reaction SiH2SiH2* → 2 SiH2* on Mo/Si-terminated tetragonal MoSi2(110) by harmonic transition-state theory on r2SCAN+rVV10//rev-vdW-DF2 (remark: the same calculation in rev-vdW-DF2 missed its lab check on barriers) → log10 of the rate constant of the forward reaction in s⁻¹ at 200 °C 7.8, log10 of the rate constant of the forward reaction in s⁻¹ at 300 °C 8.7, log10 of the rate constant of the forward reaction in s⁻¹ at 400 °C 9.3, log10 of the reverse rate constant in s⁻¹ at 300 °C, per site at unit coverages 5.4
silicon, Ge_Si-N_i complex, charge 0, spin 1/2, about Cs symmetry, nucleus: Si with 1 N at 1.76 Å, 2 Si at 2.33 Å and 1 Ge at 2.49 Å, 3.0 Å from the atom with the most spin by DD-PBE0 on HSE06 geometries (remark: the isotropic part lacks core polarization) → ²⁹Si isotropic hyperfine coupling constant -56.2 MHz, anisotropic HF interaction constant b for ²⁹Si (defined by A∥ = a + 2b) -1.43 MHz
an isolated pair of neutral Ar and Sn atoms, lowest electronic state found, relative to the separate atoms by scalar-relativistic PBE0 (remark: not checked against measurements) → energy relative to the separated atoms at R = 2 Å 3.548 eV, energy relative to the separated atoms at R = 2.2 Å 1.640 eV, energy relative to the separated atoms at R = 2.4 Å 0.726 eV, energy relative to the separated atoms at R = 2.6 Å 0.294 eV, energy relative to the separated atoms at R = 2.8 Å 0.096 eV, energy relative to the separated atoms at R = 3 Å 0.012 eV
SiH(NMe2)3 adsorbed on chlorinated monoclinic HfO2(-111), with 2.3 terminal Cl and 6.9 bridging Cl per nm², adsorbed without dissociation, 0.76/nm² by ωB97M-V//r2SCAN+rVV10 (remark: not checked against measurements) → electronic adsorption energy ΔE_ads, exothermic negative -0.77 eV
amorphous In-Ga-Zn oxide (In:Ga:Zn = 1:3:2), O atom (bonded to 2 Ga and 1 Zn; 2.83 Å from the defect) at an O vacancy holding one H (charge -1; as H on metal; the missing O was bonded to 3 Ga; nearest metals Ga at 1.6 Å, Ga at 1.8 Å, Ga at 2.1 Å, Ga at 3.4 Å and Ga at 3.6 Å) by r2SCAN (remark: not checked against measurements; a learned potential made the glass; metals trap two of the electrons, and in HSE06 such forms are almost never as stable as charge +1; without the cell's charged background, about 0.2 eV higher per unit of positive charge; with the core hole its sign may differ) → ΔEB(O 1s, initial state) with respect to the pristine-film O average -0.25 eV, initial-state chemical shift of the O 1s XPS binding energy from the same atom's defect-free value -0.25 eV
the reaction CH2NH* → CHNH* + H* on Si/Ti-terminated Ti5Si3(0001) by harmonic transition-state theory on rev-vdW-DF2 (remark: this method missed its lab check on barriers; the program warned about an electronic state) → log10 of the rate constant of the forward reaction in s⁻¹ at 200 °C 9.4, log10 of the rate constant of the forward reaction in s⁻¹ at 300 °C 10.0, log10 of the rate constant of the forward reaction in s⁻¹ at 400 °C 10.5, log10 of the reverse rate constant in s⁻¹ at 300 °C, per site at unit coverages -4.0, log10 of the fraction of gas-phase collisions with the surface that lead to reaction at 300 °C 0.0
substitutional Mn on the Mo site in freestanding 2H-MoTe2 monolayer by rev-vdW-DF2 (remark: its spin or shape changed in this method; such values missed their lab check) → E(2-/-) - E_VBM 1.65 eV, E_CBM - E(2-/-) -0.54 eV, absolute (-1/-2) transition level (vacuum level = 0) -3.43 eV
TiBr4 on clean Mo(110), adsorbed without dissociation, 0.89/nm² by rev-vdW-DF2 (remark: partly dissociated, with a bond stretched by over 18%; at best metastable, as a reacted form is lower in r2SCAN+rVV10) → shortest bond from adsorbate Ti to surface Mo 2.51 angstrom